| formula | space group | system | functional | remark | classical barrier for electron capture at charge state +6 (configuration-coordinate diagram) [eV] |
|---|---|---|---|---|---|
| monoclinic HfO2 | P21/c | Se on O's site, on the O site with 4 Hf neighbours at a mean 2.20 Å, net spin 0 μB at charge +6 and 1 μB at charge +5, in a metastable form at charge +6 | r2SCAN | it has rearranged away from the named sites; one charge is never the lowest (negative U); an unsure charge correction; one vibration describes it poorly; one charge would lose its carrier to a band; from an extrapolated curve; such barriers missed their lab check, and real ones can be far lower | 0.56 |